Within r²SCAN, γ′-trinickel aluminide (Pm-3m, #221) (+2% [001] uniaxial strain, lateral dimensions fixed) is found to have an average nearest-neighbor distance of 2.493 angstrom, a shortest Ni–neighbor distance in the first coordination shell of 2.493 angstrom and a maximum first-shell Ni–neighbour separation r_max of 2.518 angstrom. Within r²SCAN, ordered In0.4Ga0.2Al0.4As (I-4m2, #119) (using the In2GaAl2P5 cell parameters) is found to have an average nearest-neighbor distance of 2.414 angstrom and an average distance from the As site to its 4 nearest neighbors of 2.445 angstrom. Within rVV10, AuAs (P4/nmm, #129) (using the InAs cell parameters) is found to have an average nearest-neighbor distance of 2.642 angstrom and an average distance from the Au site to its 4 nearest neighbors of 2.642 angstrom. ordered Ge0.25Si0.75 (P-4m2, #115) (strained +3% in shear between [100] and [001]) was studied in r²SCAN, where its average nearest-neighbor distance equals 2.357 angstrom, its shortest Ge–neighbor distance in the first coordination shell equals 2.378 angstrom and its maximum first-shell Ge–neighbour separation r_max equals 2.411 angstrom. SnCd3S2Se2 (Cmmm, #65) (using the Pb3SnS2Se2 cell parameters) was studied in r²SCAN, where its average nearest-neighbor distance equals 2.986 angstrom and its average distance from the Cd site to its 6 nearest neighbors equals 2.999 angstrom. ordered Rb0.5Cs0.5ScSe2 (P-6m2, #187) (using the RbCsSc2S4 cell parameters) was studied in r²SCAN, where its average nearest-neighbor distance equals 2.825 angstrom and its average distance from the Se site to its 3 nearest neighbors equals 2.671 angstrom. Within r²SCAN, Tl2ZnCl2 (I4/mmm, #139) (using the HgTl2Cl2 cell parameters) is found to have an average nearest-neighbor distance of 3.226 angstrom and an average distance from the Zn site to its 16 nearest neighbors of 4.179 angstrom. Within HSE, zinc-blende boron arsenide (+3% [001] uniaxial strain, lateral dimensions fixed) is found to have an average nearest-neighbor distance of 2.087 angstrom, a shortest As–neighbor distance in the first coordination shell of 2.087 angstrom and a maximum first-shell As–neighbour separation r_max of 2.087 angstrom. Within r²SCAN, Al2CS (P-4m2, #115) (strained +4.5% in shear between [001] and [110]) is found to have an average nearest-neighbor distance of 2.056 angstrom, a shortest S–neighbor distance in the first coordination shell of 2.320 angstrom and a maximum first-shell S–neighbour separation r_max of 2.374 angstrom. YLu2F3Br6 (C2/m) (+1% uniaxial strain along [001], other dimensions held) was studied in r2SCAN+D3(BJ), where its average nearest-neighbor distance equals 2.441 angstrom, its shortest F–neighbor distance in the first coordination shell equals 2.122 angstrom and its maximum first-shell F–neighbour separation r_max equals 2.159 angstrom. MgZn4Se2Te3 (I-4m2) (+2.4% uniaxial strain along [001], other dimensions held) was studied in HSE, where its average nearest-neighbor distance equals 2.609 angstrom, its shortest Mg–neighbor distance in the first coordination shell equals 2.610 angstrom and its maximum first-shell Mg–neighbour separation r_max equals 2.610 angstrom. Within r²SCAN, In4P3Bi (Amm2, #38) (using the In4As3Bi cell parameters) is found to have an average nearest-neighbor distance of 2.665 angstrom and an average distance from the P site to its 4 nearest neighbors of 2.670 angstrom. Within GGA-PBEsol, InGaSe2 (Pmn21) (on the lattice of InGaS2) is found to have an average nearest-neighbor distance of 2.488 angstrom and an average distance from the Se site to its 3 nearest neighbors of 2.545 angstrom. Within r²SCAN, MgZnO2 (I41/amd) (-2.4% uniaxial strain along [001], other dimensions held) is found to have an average nearest-neighbor distance of 2.062 angstrom, a shortest Mg–neighbor distance in the first coordination shell of 2.045 angstrom and a maximum first-shell Mg–neighbour separation r_max of 2.114 angstrom. Within r²SCAN, ordered Ti0.5Zr0.5MoSi (I4mm, #107) (using the TiZrTa2Si2 cell parameters) is found to have an average nearest-neighbor distance of 2.712 angstrom and an average distance from the Mo site to its 8 nearest neighbors of 2.694 angstrom. Cd2Si2P3As (C2) (on the lattice of Mg2Si2P3As) was studied in r²SCAN, where its average nearest-neighbor distance equals 2.327 angstrom and its average distance from the Cd site to its 4 nearest neighbors equals 2.577 angstrom.